Calculated properties

Formula  Space group  Functional  Electron mass (along a) [m_e]  Electron mass (along b) [m_e]  Electron mass (normal to the ab plane) [m_e]
monoclinic K3Tm2YSe6 (potassium thulium yttrium selenide)  C2/m, #12  r²SCAN+rVV10  0.46  0.46  0.72